diamond (carbon), F$_\text{C}$ defect, charge -2, spin 1/2, about Cs symmetry, nucleus: C with 3 C at 1.45 to 1.46 Å, 2.95 Å from the atom with the most spin, mean of 2 alike
functional: HSE06
principal ¹³C hyperfine value (smallest in size): 14.6 MHz
principal ¹³C hyperfine value (middle in size): 14.9 MHz
principal ¹³C hyperfine value (largest in size): 47.2 MHz
core-polarization part of the isotropic ¹³C hyperfine coupling: -12.2 MHz

4H-SiC (space group P63mc), P on Si's site next to interstitial C, 4H polytype, charge +1, spin 1, on the hexagonal site of Si, about Cs symmetry, nucleus: C with 1 C at 1.36 Å and 2 Si at 1.79 Å, part of the defect and with the most spin
functional: HSE06
principal ¹³C hyperfine value (smallest in size): -0.15 MHz
principal ¹³C hyperfine value (middle in size): -15.1 MHz
principal ¹³C hyperfine value (largest in size): 75.3 MHz
core-polarization part of the isotropic ¹³C hyperfine coupling: -40.3 MHz